{"compound": "the gas-phase dissociation ZrCpF⁻ → ZrCp + F⁻", "method": "ωB97M-V//ωB97X-D3(BJ)", "remark": "not checked against measurements; a ground state's spin is unsure", "energy change on dissociation at 0 K [eV]": 4.07}
{"compound": "gas-phase dissociation P(tBu)Cl2⁺ → PCl2⁺ + tBu", "method": "ωB97M-V//ωB97X-D3(BJ)", "remark": "not checked against measurements", "energy change on dissociation at 0 K [eV]": 2.59}
{"compound": "gas-phase dissociation CoCl2(NCMe)⁺ → CoCl2 + MeCN⁺", "system": "NCMe: acetonitrile", "method": "ωB97M-V//ωB97X-D3(BJ)", "remark": "not checked against measurements", "energy change on dissociation at 0 K [eV]": 3.68}
{"compound": "dissociation of SiF2BrI⁻ into SiF2Br⁻ and I in the gas phase", "method": "ωB97M-V//ωB97X-D3(BJ)", "remark": "not checked against measurements", "energy change on dissociation at 0 K [eV]": 1.49}
{"compound": "gas-phase dissociation Ru(allyl)I(CO)3⁻ (rearranged) → RuI(CO)3⁻ + allyl", "method": "ωB97M-V//ωB97X-D3(BJ)", "remark": "not checked against measurements", "energy change on dissociation at 0 K [eV]": 1.03}
{"compound": "gas-phase dissociation Mg(NEt2)(OH)⁺ → Mg(OH) + NEt2⁺ (rearranged)", "method": "ωB97M-V//ωB97X-D3(BJ)", "remark": "not checked against measurements", "energy change on dissociation at 0 K [eV]": 0.96}
{"compound": "unimolecular decomposition of the free PtH2 cation to H + PtH⁺", "method": "ωB97M-V//ωB97X-D3(BJ)", "remark": "not checked against measurements; spin-contaminated", "energy change on dissociation at 0 K [eV]": 3.11}
{"compound": "dissociation of ScH3⁻ into ScH2⁻ and H in the gas phase", "method": "ωB97M-V//ωB97X-D3(BJ)", "remark": "not checked against measurements; spin-contaminated", "energy change on dissociation at 0 K [eV]": 3.25}
{"compound": "gas-phase dissociation Ga(allyl)Me2⁻ → Ga(allyl)Me + CH3⁻", "method": "ωB97M-V//ωB97X-D3(BJ)", "remark": "not checked against measurements", "energy change on dissociation at 0 K [eV]": 3.20}
{"compound": "BH2(CO)⁻(g) → BH2⁻(g) + CO(g)", "method": "ωB97M-V//ωB97X-D3(BJ)", "remark": "not checked against measurements; a ground state's spin is unsure", "energy change on dissociation at 0 K [eV]": 3.13}
{"compound": "reaction CF3CH2CHF2⁺(g) → CF3CH2(g) + CHF2⁺(g)", "system": "parent molecule: 1,1,1,3,3-pentafluoropropane", "method": "ωB97M-V//ωB97X-D3(BJ)", "remark": "not checked against measurements; the ion is at best metastable", "energy change on dissociation at 0 K [eV]": 0.69}
{"compound": "dissociation of CCl2BrI⁻ into CCl2I⁻ and Br in the gas phase", "method": "ωB97M-V//ωB97X-D3(BJ)", "remark": "not checked against measurements", "energy change on dissociation at 0 K [eV]": 1.78}
{"compound": "the gas-phase dissociation AsOF⁺ → AsO + F⁺", "method": "ωB97M-V//ωB97X-D3(BJ)", "remark": "not checked against measurements", "energy change on dissociation at 0 K [eV]": 11.04}
{"compound": "gas-phase dissociation Mg(OH)(OEt)⁻ → Mg(OEt) + OH⁻", "method": "ωB97M-V//ωB97X-D3(BJ)", "remark": "not checked against measurements", "energy change on dissociation at 0 K [eV]": 3.20}
{"compound": "MoF2(OH)⁻(g) → MoF(OH)(g) + F⁻(g)", "method": "ωB97M-V//ωB97X-D3(BJ)", "remark": "not checked against measurements; a ground state's spin is unsure", "energy change on dissociation at 0 K [eV]": 3.15}
{"compound": "the gas-phase dissociation SiMe2(iBu)⁻ → SiMe(iBu) + CH3⁻", "method": "ωB97M-V//ωB97X-D3(BJ)", "remark": "not checked against measurements", "energy change on dissociation at 0 K [eV]": 3.53}
{"compound": "gas-phase dissociation InCpCl2⁻ (rearranged) → InCl2 + Cp⁻", "method": "ωB97M-V//ωB97X-D3(BJ)", "remark": "not checked against measurements", "energy change on dissociation at 0 K [eV]": 2.38}
{"compound": "gas-phase dissociation TeCl(NMe2)⁺ → TeCl + NMe2⁺", "method": "ωB97M-V//ωB97X-D3(BJ)", "remark": "not checked against measurements; a ground state's spin is unsure; the ion is taken intact, though it has a lower isomer", "energy change on dissociation at 0 K [eV]": 2.86}
{"compound": "the gas-phase dissociation CHF2CF2⁻ → C2HF3⁻ + F", "system": "parent molecule: 1,1,2,2-tetrafluoroethyl radical", "method": "ωB97M-V//ωB97X-D3(BJ)", "remark": "not checked against measurements", "energy change on dissociation at 0 K [eV]": 4.79}
{"compound": "the gas-phase dissociation Rh(CO)(CNMe)⁺ → Rh(CO) + CNMe⁺", "system": "CNMe: methyl isocyanide", "method": "ωB97M-V//ωB97X-D3(BJ)", "remark": "not checked against measurements; a ground state's spin is unsure", "energy change on dissociation at 0 K [eV]": 6.25}
{"compound": "RuOF3⁻(g) → RuOF2(g) + F⁻(g)", "method": "ωB97M-V//ωB97X-D3(BJ)", "remark": "not checked against measurements; a ground state's spin is unsure", "energy change on dissociation at 0 K [eV]": 3.29}
{"compound": "the gas-phase dissociation Zr(MeCp)2(OMe)⁻ → Zr(MeCp)(OMe)⁻ + MeCp", "method": "ωB97M-V//ωB97X-D3(BJ)", "remark": "not checked against measurements; a ground state's spin is unsure; more diffuse functions might bind the anion more", "energy change on dissociation at 0 K [eV]": 4.16}
{"compound": "gas-phase dissociation BMeF⁻ → BF + CH3⁻", "method": "ωB97M-V//ωB97X-D3(BJ)", "remark": "not checked against measurements", "energy change on dissociation at 0 K [eV]": 2.40}
{"compound": "anion bond dissociation (RhCl⁻ → Cl + Rh⁻, gas phase)", "method": "ωB97M-V//ωB97X-D3(BJ)", "remark": "not checked against measurements; unsure, as CCSD(T) disagrees; spin-contaminated; an atom's spin-orbit lowering may be too small", "energy change on dissociation at 0 K [eV]": 4.24}
{"compound": "RhF2(OH)⁻(g) → RhF(OH)(g) + F⁻(g)", "method": "ωB97M-V//ωB97X-D3(BJ)", "remark": "not checked against measurements", "energy change on dissociation at 0 K [eV]": 2.74}
{"compound": "gas-phase dissociation BF3(NCMe)⁻ → BF3⁻ + MeCN", "system": "NCMe: acetonitrile", "method": "ωB97M-V//ωB97X-D3(BJ)", "remark": "not checked against measurements", "energy change on dissociation at 0 K [eV]": 1.55}
{"compound": "gas-phase dissociation Co(EtCp)2⁺ → Co(EtCp)⁺ + EtCp", "method": "ωB97M-V//ωB97X-D3(BJ)", "remark": "not checked against measurements; the double hybrid and the other functionals disagree", "energy change on dissociation at 0 K [eV]": 4.85}
{"compound": "dissociation of GeBrI3⁻ into GeBrI2⁻ and I in the gas phase", "method": "ωB97M-V//ωB97X-D3(BJ)", "remark": "not checked against measurements", "energy change on dissociation at 0 K [eV]": 1.00}
{"compound": "gas-phase dissociation Se(vinyl)2⁻ → Se(vinyl) + C2H3⁻", "method": "ωB97M-V//ωB97X-D3(BJ)", "remark": "not checked against measurements; the ion is at best metastable", "energy change on dissociation at 0 K [eV]": 1.56}
{"compound": "gas-phase fragmentation of precursor ion [GaCl2(NH3)]⁻ (a loose complex) to product ion [GaCl2]⁻ by neutral loss of NH3", "method": "ωB97M-V//ωB97X-D3(BJ)", "remark": "not checked against measurements", "energy change on dissociation at 0 K [eV]": 0.27}
{"compound": "the gas-phase dissociation Se(NH2)(NEtMe)⁻ (in loosely held pieces) → Se(NEtMe) + NH2⁻", "method": "ωB97M-V//ωB97X-D3(BJ)", "remark": "not checked against measurements; the ion is at best metastable", "energy change on dissociation at 0 K [eV]": 1.43}
{"compound": "the gas-phase dissociation IrCl3(OH)⁺ → IrCl2(OH)⁺ + Cl", "method": "ωB97M-V//ωB97X-D3(BJ)", "remark": "not checked against measurements", "energy change on dissociation at 0 K [eV]": 2.08}